trigonal yttrium oxyfluoride, silicon-on-oxygen substitution (SiO)
functional: r2SCAN meta-GGA
unpaired electron count at charge -3: 1
unpaired electron count at charge -4: 0.0

amorphous In-Zn oxide (In:Zn = 1:3), In atom (bonded to 5 O; 3.82 Å from the defect) at an O vacancy (charge +2; the missing O was bonded to 2 In and 2 Zn; nearest metals In at 2.1 Å, Zn at 2.6 Å, Zn at 2.6 Å, In at 2.7 Å and Zn at 3.2 Å)
functional: r2SCAN meta-GGA
remark: such values missed their lab check, which had only other elements; a learned potential made the glass; includes a lasting rearrangement of the glass
quadrupole coupling constant C_Q of ¹¹⁵In: 259 MHz
asymmetry ηQ of the quadrupole coupling tensor: 0.65

reaction SiF3I(g) + e⁻ → SiF2I⁻(g) + F(g)
functional: PBE0-D3(BJ)//ωB97X-D3(BJ)
remark: not checked against measurements
Eth (thermochemical, 0 K): 3.69 eV

single copper adatom on suspended monolayer PtSe2 (1T polytype) without defects, at its adsorption site
functional: r²SCAN+rVV10
atoms-in-molecules (AIM) charge on Cu: 0.41 e
d_min(Cu–Se): 2.39 angstrom